DFT results

monoclinic Cs4U3Si4O17 [Cm] | r2SCAN+U | calculated E_g (direct): 1.21 eV | calculated band gap in the presence of spin-orbit coupling: 0.91 eV
tetragonal Sr2NiN2 [I4/mmm] | HSE | calculated E_g (direct): 2.79 eV
monoclinic AgRhF4 [P2_1/c] | HSE | calculated E_g (direct): 2.32 eV | calculated band gap in the presence of spin-orbit coupling: 2.27 eV
orthorhombic Rb2CoCrS4 [Fddd] | r2SCAN+rVV10 | calculated E_g (direct): 0.29 eV
cubic Sr4Ru6O18Cl [I23] | HSE | calculated E_g (direct): 0.61 eV
Sm5Tb3N8 [R-3m] | r²SCAN (remark: 4f levels left out) | calculated E_g (direct): 0.22 eV
orthorhombic hafnium titanate [Cmmm] | r²SCAN | calculated E_g (direct): 2.65 eV | calculated band gap in the presence of spin-orbit coupling: 2.54 eV; vs experiment: HfTiO4 (orthorhombic, Pbcn): optical gap 3.42 eV (film, annealed, indirect allowed transition, XPS Hf:Ti 0.38:0.62, optical absorption)
orthorhombic GeH2SI2 [Cmc2_1] | HSE | calculated E_g (direct): 2.11 eV | calculated band gap in the presence of spin-orbit coupling: 1.94 eV | calculated lowest direct energy gap with spin–orbit effects: 2.07 eV
monoclinic NaMgBeF5 [C2/c] | r²SCAN | calculated E_g (direct): 8.13 eV
monoclinic C7H5ONS [P2_1] | HSE | calculated E_g (direct): 4.32 eV | calculated band gap in the presence of spin-orbit coupling: 4.08 eV
KCuPO4 [Cmce] | HSE | calculated E_g (direct): 4.05 eV
monoclinic Ag2SnTe3 [Cc] | HSE | calculated E_g (direct): 0.41 eV | calculated band gap in the presence of spin-orbit coupling: 0.20 eV | calculated lowest direct energy gap with spin–orbit effects: 0.20 eV; vs experiment: Ag2SnTe3 (phase not stated): band gap 0.08 eV (electrical)
monoclinic SrAgGe2O6 [C2/c] | r²SCAN | calculated E_g (direct): 0.78 eV
monoclinic (H3O)Ag(HSO4)2 [P2_1/c] | HSE | calculated E_g (direct): 5.63 eV | calculated band gap in the presence of spin-orbit coupling: 5.52 eV
monoclinic samarium oxymolybdate | HSE (remark: 4f levels left out) | calculated E_g (direct): 3.48 eV
monoclinic Tl2SnSeS [P2_1/m] | HSE | calculated E_g (direct): 0.72 eV | calculated band gap in the presence of spin-orbit coupling: 0.63 eV | calculated lowest direct energy gap with spin–orbit effects: 0.64 eV
monoclinic Rb2Cu(SO4)2·6H2O [P2_1/c] | HSE | calculated E_g (direct): 4.54 eV
monoclinic C20S2F14 [C2/m] | HSE | calculated E_g (direct): 2.71 eV | calculated band gap in the presence of spin-orbit coupling: 2.68 eV
tetragonal MgIn2F4 [I4/mmm] | HSE | calculated E_g (direct): 3.43 eV | calculated band gap in the presence of spin-orbit coupling: 3.36 eV
orthorhombic KBeP [Pnma] | r²SCAN | calculated E_g (direct): 2.59 eV
NaScSi2O6 pyroxene | GW (G0W0@r2SCAN) | calculated E_g (direct): 8.70 eV | Z_VBM: 0.79 | Z_CBM: 0.85
AlNbVO6 [P42nm] | HSE | calculated E_g (direct): 3.13 eV
monoclinic stannous fluoride | HSE | calculated E_g (direct): 3.94 eV | calculated band gap in the presence of spin-orbit coupling: 3.92 eV | calculated lowest direct energy gap with spin–orbit effects: 3.92 eV
cubic RaSrZrSnO6 [F-43m] | r²SCAN | calculated E_g (direct): 4.88 eV | calculated band gap in the presence of spin-orbit coupling: 4.84 eV